GGA-PBEsol run on Ge2Te3 (space group R-3m) finished: density of states within about 0.2 eV of the Fermi level = 0.543 states/eV per atom
DSH run on Al5Ga2InN8 (space group P-4m2, tetragonal), neutral vacancy on the Ga sublattice, simulation box of 32 atoms finished: computed gap between filled and empty levels = 1.906 eV, net spin moment of the cell = 3 μB, largest spin moment on one atom = 0.652 μB
GGA-PBEsol run on Ir3Ti4 (space group P-1, triclinic), (010) surface, 11.5 Å thick film finished: density of states within about 0.2 eV of the Fermi level = 0.835 states/eV per atom
vdW-DF3-opt1 run on ZnPt2Sc (space group I4/mmm, tetragonal), neutral Sc-on-Pt antisite defect, 32-atom supercell, elemental reference states (remark: doubtful: it includes the strain energy of another functional's geometry) finished: formation energy = 1.41 eV
r²SCAN run on WPt5Zn4 (space group P4/mmm), (101) surface, 11.0 Å film finished: surface energy = 2.02 J/m2
DFT-LDA run on Sn4CuAu3 (space group P-3m1, trigonal), In atom occupying a Sn lattice site (site 1 of 4), sublattice concentration 1/24 (remark: doubtful: it includes the strain energy of another functional's geometry) finished: substitution energy = -0.08 eV
MACE-MPA-0 (machine-learned potential) run on Rh2CrTe4 (space group C2/m, monoclinic) finished: formation energy = -0.35 eV/atom
PET-OMat-S (machine-learned potential) run on Sn2In3RhLa3 (space group P-62m, hexagonal), (10-10) surface, 13.3 Å thick film finished: surface energy = 0.65 J/m2